First-principles data

trigonal NbVN2 (11-20) surface (P3m1), 7.7 Å thick film; PBE (remark: doubtful: it includes the strain energy of another functional's geometry); E_surf: 1.5 J m-2
tetragonal InBi (100) surface (P4/nmm), 9.8 Å thick film; RPBE; E_surf: 0.3 J m-2